Computed values

C54-TiSi2, O hopping between interstitial positions, path: the lowest for long-range travel along one line / RPBE (remark: not checked against measurements) / migration barrier 0.36 eV
polar orthorhombic (Pca21) ZrO2 with Ti on 25% of the cation sites, stress-free, one quasi-random Zr24Ti8O64 cell, single domain, axis 1 the long one and 3 along the polarization as counted from fluorite / r²SCAN+rVV10 (remark: not checked against measurements; uncertain, as one strain is very soft; functionals disagree widely) / piezoelectric coefficient d33 -14.2 pm/V
Ni3Al in Pm-3m, #221, C_i, under 1 bar each of CH4 and H2, if no compound forms / r²SCAN (remark: not checked against measurements; run without spin, though r2SCAN would give the crystal moments; beyond the dilute limit, so only a formal value) / log₁₀ solubility of C (C/host atomic ratio) at 400 °C 0.1 / log₁₀ solubility of C (C/host atomic ratio) at 800 °C 1.9
gas-phase reaction SnFCl3 → SnCl3 + F / a collision-limit estimate on r²SCAN-D4//PBE0-D3(BJ) (remark: not checked against measurements) / upper bound on log10(k∞/s⁻¹) at 200 °C -31.6 / upper bound on log10(k∞/s⁻¹) at 300 °C -23.1 / upper bound on log10(k∞/s⁻¹) at 400 °C -17.1
adsorbed CH3CHCHC on Al/Sc-terminated Al3Sc(111) / optB88-vdW//rev-vdW-DF2 (remark: the same calculation in rev-vdW-DF2 missed its lab check) / formation energy ΔEf with respect to gaseous CH4 and H2 3.76 eV
Pca2₁ ZrO2 with Al on 9.38% and V on 9.38% of the cation sites, stress-free, one quasi-random Zr26Al3V3O64 cell / r²SCAN+rVV10 (remark: the polar phase is strongly distorted) / mean Born dynamical charge of Al 3.38 e / mean Born dynamical charge of Zr 5.42 e / mean Born dynamical charge of V 5.52 e / mean Born dynamical charge of O -2.62 e
amorphous InGaZnO4, 13 O atoms (those within 4 Å of the defect) at an O vacancy holding one H (charge +1; as H on metal; the missing O was bonded to 1 In, 2 Ga and 1 Zn; nearest metals Ga at 1.8 Å, Zn at 2.1 Å, In at 2.3 Å, Ga at 2.3 Å and Ga at 3.4 Å) / r²SCAN (remark: not checked against measurements; a learned potential made the glass; without the cell's charged background, about 0.2 eV higher per unit of positive charge) / initial-state ⟨EB(defect) − EB(no defect)⟩ for the O 1s level of the same atoms 0.12 eV
reaction Ru(PhEt)(chd)(g) + 8 NH3(g) → Ru(s) + C6H6(g) + 8 HCN(g) + 14 H2(g), PhEt: ethylbenzene, chd: 1,3-cyclohexadiene / CCSD(T) with measured sublimation enthalpies / ΔH_rxn(298 K) 13.64 eV